{"formula": "titanium orthosilicate", "sg": "F-43m", "xc": "HSE06", "theoretical minimum direct band gap [eV]": 6.117}
{"formula": "manganese iron germanide Mn2FeGe", "sg": "Ama2", "xc": "PBE", "density of states within about 0.2 eV of the Fermi energy [states/eV per atom]": 0.776, "degree of spin polarisation around EF [%]": 14.01, "highest spin moment of any atom [Bohr magnetons]": 1.722}
{"formula": "Y2SSe2", "sg": "P-6m2", "xc": "MACE-MPA-0 (machine-learned potential)", "elastic stiffness coefficient c44 [GPa]": 6.99}
{"formula": "Ni2Pd2Si3Ge", "sg": "Pm", "xc": "LDA", "remark": "doubtful: it includes the strain energy of another functional's geometry", "formation energy per atom [eV per atom]": -0.5}